DFT results

Task: estimate the r²SCAN result for the (11-20) surface of HfZrCTe (P-3m1) (5.2 Å film).
Answer: ⟨dNN⟩ 2.405 Å, height difference between the highest and lowest nuclei in the film 4.674 Å and minimum atomic pair distance r_min 2.187 Å

Q: What does r²SCAN give for the (010) facet of GaCuAu4 (Cmmm) (d_slab = 21.7 Å)?
A: The ⟨dNN⟩ is 2.681 Å, the height difference between the highest and lowest nuclei in the film is 19.75 Å and the minimum atomic pair distance r_min is 2.646 Å.

Task: estimate the PBEsol result for a (111) film of Pt (about 9 Å thick, with Co for the outermost Pt).
Answer: ⟨dNN⟩ 2.540 Å, thickness d from the bottommost to the topmost atom 6.320 Å and distance from a substituted site to the nearest host atom in the film 2.540 Å

Task: estimate the r²SCAN result for the (010) surface of Mo3Ag (Cmmm) (8.7 Å film).
Answer: ⟨dNN⟩ 2.614 Å, height difference between the highest and lowest nuclei in the film 6.875 Å and minimum atomic pair distance r_min 2.504 Å